{"formula": "rock-salt CaO", "case": "[110] axis strained uniaxially by +1.6%", "xc": "HSE06+BSE", "Eb (lowest direct exciton) [eV]": 0.476, "energy of the lowest optically active exciton [eV]": 5.146, "refractive index at 589 nm including excitonic effects": 2.018, "expt.": "unstrained CaO (cubic, Fm-3m): refractive index 1.83 (at 589 nm, light microscopy)"}
{"formula": "Rb4HCl2Br", "sg": "P2/m", "xc": "r2SCAN meta-GGA", "D_calc [g/cm^3]": 2.836, "average nearest-neighbor distance [Å]": 3.268, "a-axis lattice constant [Å]": 8.089, "lattice parameter b [Å]": 4.673, "lattice parameter c [Å]": 8.106, "lattice angle β of the conventional cell [degrees]": 109.4}
{"formula": "Cl2Cs2I2Sn", "sg": "I4/mmm", "xc": "DFT (PBEsol)", "remark": "doubtful: two programs disagree under PBEsol", "static dielectric constant ε0": 24.3}
{"formula": "BaPdTe2O6", "sg": "C2/c", "xc": "r2SCAN meta-GGA", "D_calc [g/cm^3]": 5.360, "average nearest-neighbor distance [Å]": 1.975, "lattice parameter b [Å]": 5.357, "lattice angle β of the conventional cell [degrees]": 91.11, "mean distance d_avg of the 3 nearest atoms from the Te site [Å]": 1.886}
{"formula": "GaTi3Zn2", "sg": "P4/mmm", "xc": "AM05", "formation enthalpy [eV per atom]": -0.33}
{"formula": "CuMn3N", "sg": "P-4m2", "case": "same cell size and shape as Mn3GaN", "xc": "HSE06 hybrid DFT", "electronic density of states near the Fermi level (within about 0.4 eV) [states/eV per atom]": 0.366, "maximum local spin moment [μ_B]": 3.894, "expt.": "unstrained CuMn3N (tetragonal, P4/mmm): ordered moment 1.12 μB (for Mn, Mn III site, approximate)"}
{"formula": "AlN2Sc", "sg": "C2/m", "case": "under biaxial strain of +3% in the (100) plane", "xc": "r2SCAN meta-GGA", "longest Al–X distance (X = first-shell neighbor) [Å]": 2.306, "out-of-plane strain normal to (100) [%]": -0.991}
{"formula": "AgCu4Pt4Ti", "sg": "Pmmm", "xc": "EAM (force field)", "remark": "doubtful: it relaxed to a cell whose proportions differ from the given one's by over 8%", "bulk modulus B0 [GPa]": 164}
{"formula": "Co4GaY", "sg": "F-43m", "case": "[001] axis strained uniaxially by -3%", "xc": "HSE06 hybrid DFT", "lowest zone-center optical phonon frequency (negative if imaginary) [cm-1]": 94.47}
{"formula": "ORb6Te2", "sg": "P-3m1", "xc": "DFT (PBEsol)", "electron effective mass [m0]": 0.25}
{"formula": "KNaP2Zn2", "sg": "P-3m1", "xc": "DFT-LDA", "calculated bandgap [eV]": 0.87}
{"formula": "ScPt5S", "sg": "P4/mmm", "xc": "SevenNet-l3i5 (machine-learned potential)", "elastic stiffness c44 [GPa]": 37.10, "Poisson's ratio (Voigt–Reuss–Hill average)": 0.380, "aggregate compressional wave velocity VP [km/s]": 4.176, "vt (polycrystal) [km/s]": 1.837, "θD from the mean sound velocity [K]": 245.1}